We ran GGA-PBEsol on the neutral V_As defect (site 1 of 4) in Al5InAs6 (R3) (24-atom simulation cell, with respect to the elemental phases) (remark: doubtful) and found that its defect formation energy is 4.1 eV.

We ran HSE on a (100) film of LaPtRhGe2 (about 8 Å thick (on the ordered crystal's own axes), with Ir for the outermost Pt) and found that its electronic DOS in a window of about ±0.2 eV centered on the Fermi energy is 0.378 states/eV per atom.

We ran HSE on the (001) surface of AlSn4 (Ccce) (13.2 Å film) and found that its vacuum work function is 4.3 eV.

When Zn7CdTe8 (P3m1) is calculated with HSE, the computed maximum gap around the Fermi energy is 1.879 eV and the computed E_LUMO − E_HOMO is 1.879 eV.

We ran r²SCAN on Rh12Zr3Sc (P4/mmm) and found that its unit-cell parameter a is 3.924 Å and its unit-cell edge length c is 15.68 Å.

When Ni7PdFe4 (P-1) is calculated with EAM (force field) (remark: without LO-TO splitting), the highest optical phonon frequency at Γ is 293 cm^-1.

We ran HSE on the (001) surface of LiO2 (Pbca) (11.0-Å-thick slab) and found that its electron affinity (EA) is 4.1 eV.

When the neutral Pm_i defect in Pm2O3 (P-3m1) (30-site supercell, μ_O at the O-rich limit) is calculated with MACE-MPA-0+D3(BJ) (machine-learned potential), the defect formation energy is 12.9 eV.